With DFT (LDA), we obtain for GaInScN3 in Cm (+1.6% biaxial (100) strain at constant perpendicular cell length) a theoretical smallest direct gap of 1.303 eV.

Calculations on InScN2 in P4/mmm (+2.25% shear, axes [100] and [001]) with DFT (PBEsol) yield a lowest optical phonon at the zone centre (negative if imaginary) of 149.4 cm⁻¹.

Experiment gives V (Im-3m) at ambient pressure a band gap of 0 eV (a metal, no gap). With WC, we obtain for V in Im-3m (at 3 GPa) a theoretical band gap of 0.00 eV.

With GFN1-xTB (tight binding), we obtain for Ru3NbO8 in R-3 an elastic constant C44 of 44.09 GPa.

Calculations on Pt3TiS4Se4 in P2/m with r2SCAN+rVV10 (remark: doubtful: it includes the strain energy of another functional's geometry) yield a formation energy of -0.63 eV per atom.

Calculations on Au2InSb3 in Imm2 with DFT (PBE) yield a formation energy of -0.02 eV per atom.

With MACE-MPA-0 (machine-learned potential), we obtain for AlGa2P3 in I-4m2 a formation energy of -0.50 eV per atom.

With PBE+D3(BJ), we obtain for ZnSnMg6Se8 in C2/m (-3% biaxial (001) strain at constant perpendicular cell length) a theoretical band gap of 0.20 eV.

Calculations on TiTaNbCo9 in Amm2 with DFT (PBE) yield a theoretical band gap of 0.00 eV.

Calculations on PdAuAgIn in F-43m with DFT (PBEsol) (remark: doubtful: it includes the strain energy of another functional's geometry) yield a formation energy of -0.25 eV per atom.

Calculations on Ni4LaB4 in P42/n with DFT (PBE) yield a lattice constant a of 7.335 Å and a lattice constant c of 3.690 Å.

With PET-OMAD-S (machine-learned potential), we obtain for VNbN2 in P3m1 (ε_biax = +1% in the (0001) plane) a volume of 9.7 Å³ per atom.